{"compound": "initially bare TiN(100), after replacing 2.8 N per nm² by 2 O each", "system": "in-plane supercell area: 0.71 nm2", "method": "r²SCAN+rVV10", "remark": "a rebuilt layer, which a real surface needn't reach; from a provisional projection", "mean O-Ti ICOHP (added O bonded to 1 Ti) [eV]": -11.19, "mean O-Ti bond order ICOBI (added O bonded to 1 Ti)": 2.11}